- magnesium nickel iridium boride (Mg2NiIr5B2) (space group P4/mbm): r2SCAN shear modulus 108 GPa, Young's modulus 282 GPa
- hafnium molybdenum germanide (Hf15MoGe16) (space group Cm): r2SCAN shear modulus 69 GPa, Young's modulus 177 GPa
- CaCd(AsO4)(OH) (space group P212121): r2SCAN shear modulus 31 GPa, Young's modulus 82 GPa
- zinc iodide (ZnI2) (space group P-3m1): r2SCAN+rVV10 shear modulus 10 GPa, Young's modulus 27 GPa
- GdAl34BN36 (space group P3m1): r2SCAN shear modulus 124 GPa, Young's modulus 307 GPa
- Mg2MnGeO6 (space group R-3): r2SCAN+U shear modulus 106 GPa, Young's modulus 266 GPa
- NaBa2SrCdAsS3 (space group R3m): r2SCAN shear modulus 28 GPa, Young's modulus 69 GPa
- monoclinic LaTaO4: r2SCAN shear modulus 60 GPa, Young's modulus 157 GPa
- NiPd2Al2Si (space group P212121): r2SCAN shear modulus 73 GPa, Young's modulus 193 GPa
- zirconium nickel antimonide (Zr3Ni3Sb4) (space group I-43d): r2SCAN shear modulus 69 GPa, Young's modulus 176 GPa
- barium mercury telluride (BaHgTe2) (space group P2_1/c): r2SCAN+rVV10 shear modulus 11 GPa, Young's modulus 27 GPa
- lanthanum iridium boride (LaIr2B2) (space group Fddd): r2SCAN shear modulus 59 GPa, Young's modulus 161 GPa